r²SCAN on HSE06 geometries gives a sulfur–carbon defect pair (S_C–C_i) in 4H-SiC (4H polytype, charge +1, spin 1/2, on the hexagonal site of C, about C1 symmetry, nucleus: C with 1 C at 1.42 Å and 2 Si at 1.73 to 1.97 Å, part of the defect and with the most spin) a N↑ − N↓ in the atom's Voronoi cell of 0.529 electrons.
HSE gives a lanthanum–tin defect pair (La_Hf–Sn_Hf) in monoclinic HfO2 (charge 0, spin 1/2, about C1 symmetry, nucleus: La with 7 O at 2.23 to 2.48 Å, part of the defect, 4.45 Å from the atom with the most spin) a N↑ − N↓ in the atom's Voronoi cell of 0.014 electrons, a s-projected spin magnetization within the atom's PAW sphere of 0.002 electrons, a p-orbital spin population in the atom's PAW sphere of 0.009 electrons, an integrated d spin density inside the atomic PAW sphere of 0.002 electrons and a Nf↑ − Nf↓ in the atom's PAW sphere of 0.002 electrons.